second activated complex formed as H₃PO₄ splits the silicon–nitrogen bond of Si(CH₃)(OH)₂-NHSiH₃ (a cluster mimicking SiCN) in aqueous solution, 3 further explicit waters, etchant at 1 mol/L, associative path; at this point: Si-N breaks; B3LYP-D4/C-PCM; internuclear distance of the scissile Si–N bond to the leaving group: 2.505 Å; magnitude of the unstable-mode frequency: 99 cm-1
a-InZnO (In:Zn = 1:1), O atom (bonded to 3 In and 1 Zn; 3.79 Å from the defect) at an O vacancy (charge 0; the missing O was bonded to 1 In and 3 Zn; nearest metals Zn at 1.4 Å, Zn at 1.8 Å, Zn at 1.9 Å, In at 2.3 Å and Zn at 3.0 Å); r²SCAN (remark: such values missed their lab check; a learned potential made the glass); ¹⁷O quadrupolar coupling constant C_Q: 1.72 MHz; EFG asymmetry parameter η: 0.80
Co3/Ir(111), lowest form found, unreacted with the surface; r²SCAN+rVV10 (remark: this method missed its lab check); Eb = [n E_adatom/slab − E_cluster/slab − (n − 1) E_slab]/n: 0.23 eV; adatom detachment energy (one atom, final state an isolated adatom): 0.59 eV; average binding energy per atom of the supported cluster, free-atom reference (positive = bound): 4.31 eV
direct conversion of solid Be(BH₄)₂ into Be(BH₄)₂ vapor, chain structure, space group I41cd, 8 formula units per primitive cell; rev-vdW-DF2 (remark: this method missed its lab check on differences between like compounds; probably too high, as the crystal has no thermal expansion or disorder); molar entropy of sublimation at T = 298 K and p = 1 bar: 196 J/(mol K)
SiF₃CH₃* → CH₃* + SiF₃* on TiSi₂(021) (C49, Si-term., a < c < b); harmonic transition-state theory on rev-vdW-DF2 (remark: this method missed its lab check on barriers); log10 of the rate constant of the forward reaction in s⁻¹ at 200 °C: -7.5; log10 of the rate constant of the forward reaction in s⁻¹ at 300 °C: -4.2; log10 of the rate constant of the forward reaction in s⁻¹ at 400 °C: -1.9; base-10 logarithm of the per-site reverse rate constant in s⁻¹ at 300 °C and unit coverages: -8.3; log10 γ at 300 °C, γ = reaction probability per gas-surface collision: -17.5
gas-phase reaction BiH2(OSiMe3) → BiH2 + OSiMe3; a collision-limit estimate on PBE0-D3(BJ) (remark: not checked against measurements); upper-bound log10 k(p→∞) at 200 °C, with k in s⁻¹: -13.0; upper-bound log10 k(p→∞) at 300 °C, with k in s⁻¹: -7.5; upper-bound log10 k(p→∞) at 400 °C, with k in s⁻¹: -3.7
wurtzite GaN alloyed with Y at 16.7% of the cation sites, (0001) film at +1% biaxial strain, one quasi-random Ga40Y8N48 cell, uniform polarization reversal through the layered hexagonal structure; GGA-PBEsol (remark: the same calculation in r2SCAN+rVV10 missed its lab check; real films switch at far lower fields); intrinsic Ec from the steepest slope of the path (forward): 31.7 MV/cm; theoretical intrinsic coercivity from the steepest slope of the polarization-reversal path, backward: 32.0 MV/cm
molybdenum disilicide (I4/mmm), freestanding nanowire (growth direction [001], diameter 0.44 nm), 9 atoms per repeat, as Mo3Si6; PBEsol on rescaled r²SCAN geometries (remark: not checked against measurements; partly reconstructed from the ideal cut); E − E_bulk per atom at 0 K: 1.857 eV/atom; energy relative to bulk, normalised to the nominal surface area (T = 0 K): 2.47 J/m²
(210) twin boundary in monoclinic HfO₂; HSE (remark: not checked against measurements; a lower structure may exist); grain-boundary energy, γGB: 1.634 J/m²
L12 scandium trialuminide, S-on-Al substitution (S_{Al}); GGA-PBEsol (remark: not checked against measurements); hydrostatic strain-induced shift in formation energy at ΔV/V = -1.5%: 9 meV; hydrostatic strain-induced shift in formation energy at ΔV/V = +1.5%: -12 meV; E_f(ε) − E_f(0) for biaxial strain ε = -2% in the (001) plane, most favorable orientation: -194 meV; E_f(ε) − E_f(0) for biaxial strain ε = +2% in the (001) plane, most favorable orientation: -137 meV; formation enthalpy change with uniaxial loading along [100] to -1% strain, for the preferred defect orientation: -35 meV; formation enthalpy change with uniaxial loading along [100] to +1% strain, for the preferred defect orientation: -79 meV
YNiGe₃ (Cmmm), r2SCAN structure, axes a < c < b; r²SCAN + SOC + Boltzmann transport with a constant mean free path (remark: the same calculation in r2SCAN missed its lab check; so anisotropic that a polycrystal's value can lie far from the mean); Hall carrier density at 295 K from the absolute value of the average Hall coefficient: 11.1 ×10²² cm⁻³; Hall mobility at 295 K normalized to a 1 nm mean free path: 0.264 cm²/(V s)
amorphous SiO₂ surface at a coverage of 4.1 OH per nm², C atom (in C6H16NSi; bonded to H, N and 2 C; one of 2 alike) of reacted SiH3(NiPr2) (split into C6H16NSi (on O) and H (on Si)), coverage 0.69 per nm²; r²SCAN ΔSCF on r²SCAN+rVV10 geometries (remark: not checked against measurements; one small patch, and a learned potential made the glass; the surface is metastable, as it has a lower form; other products may be lower); core-level C 1s binding-energy shift (relative to C bonded to H, N and 2 C in gaseous SiH3(NiPr2)): 0.14 eV; initial-state part of the C 1s shift (relative to C bonded to H, N and 2 C in gaseous SiH3(NiPr2)): 0.91 eV; final-state (screening) part of the C 1s shift (relative to C bonded to H, N and 2 C in gaseous SiH3(NiPr2)): -0.77 eV
the aqueous cleavage of the Si-O bond of Si(OH)3-OH by NH3, 3 further explicit waters, etchant at 1 mol/L, associative path; r²SCAN-D4/SMD//B3LYP-D4 (remark: this method missed its lab check); activation free energy at 25 °C (largest rise from the reactants or any earlier minimum): 94.0 kJ mol⁻¹; log10 k (Eyring, per bond, k in s⁻¹, 25 °C, 1 M etchant): -3.7
bare anatase TiO₂(101) after fluorine-for-oxygen substitution (1.7 O nm⁻² replaced, F:O exchange ratio 2:1), 1.16 nm² cell; r²SCAN+rVV10; VBM position of the slab on the absolute vacuum scale: -8.47 eV; E_LUMO − E_vac of the slab: -5.71 eV
the gas-phase dissociative ionization e⁻ + Cu(acac)(SMe2) → Cu(SMe2) + acac⁺ (rearranged) + 2 e⁻, acac: acetylacetonato; ωB97M-V//ωB97X-D3(BJ) (remark: not checked against measurements); thermochemical reaction threshold ΔE(0 K): 12.45 eV
an adlayer of atomic C on Al/Ru-terminated RuAl(110), 1.01 nm² cell; r²SCAN+rVV10//rev-vdW-DF2 (remark: not checked against measurements; the slab's lower magnetic state isn't used); E_form per adsorbate (mean, 1.0 nm⁻², reference states CH₄(g), H₂(g)): 1.28 eV; E_form per adsorbate (mean, 3.9 nm⁻², reference states CH₄(g), H₂(g)): 1.19 eV; E_form per adsorbate (mean, 4.9 nm⁻², reference states CH₄(g), H₂(g)): 1.47 eV; E_form per adsorbate (mean, 5.9 nm⁻², reference states CH₄(g), H₂(g)): 1.69 eV; E_form per adsorbate (mean, 7.9 nm⁻², reference states CH₄(g), H₂(g)): 1.95 eV; E_form per adsorbate (mean, 8.9 nm⁻², reference states CH₄(g), H₂(g)): 2.13 eV